Calculated properties

- NiCuSn$_2$ [Pmma]: PBE E$_{form}$ -0.08 eV per atom
- Sn5Ge3Si2 [Cm]: PBE E$_{form}$ 0.08 eV per atom
- BaSr$_7$Zn$_4$S$_{12}$ [Pm]: PBE E$_{form}$ -1.66 eV per atom
- ZrPd$_3$Si$_2$Ge$_2$ [Pm]: MACE-MPA-0 (machine-learned potential) E$_{form}$ -0.44 eV per atom
- Ni$_4$GeSi$_3$ [P2$_1$]: PBEsol E$_{form}$ -0.53 eV per atom
- IrPt$_3$Al$_6$ [P3m1]: PET-OMat-S (machine-learned potential) E$_{form}$ -0.95 eV per atom
- Lu$_3$InGaN$_5$ [R3m]: r2SCAN+rVV10 E$_{form}$ -1.30 eV per atom
- LaPtGe [I41md]: r2SCAN E$_{form}$ -1.22 eV per atom
- vanadium diselenide [P-3m1]: LDA (remark: doubtful: it includes the strain energy of another functional's geometry) E$_{form}$ -0.73 eV per atom
- SnZr2Te6 [P-3m1]: rev-vdW-DF2 E$_{form}$ -0.62 eV per atom
- Hf2Ta3V2C7 [R3m]: PBE (remark: doubtful: it includes the strain energy of another functional's geometry) E$_{form}$ -0.71 eV per atom
- B$_2$NP [R3m]: RPBE (remark: doubtful: it includes the strain energy of another functional's geometry) E$_{form}$ -0.14 eV per atom
- BaNi2As2O8 [R-3]: PBE+U E$_{form}$ -1.97 eV per atom
- Ga$_3$AlIn$_2$N$_6$ [P31m]: r2SCAN E$_{form}$ -0.59 eV per atom
- Sc$_2$BiAlO$_6$ [R3]: LDA (remark: doubtful: it includes the strain energy of another functional's geometry) E$_{form}$ -3.00 eV per atom
- HfFeIn [P21/m]: PBE E$_{form}$ -0.05 eV per atom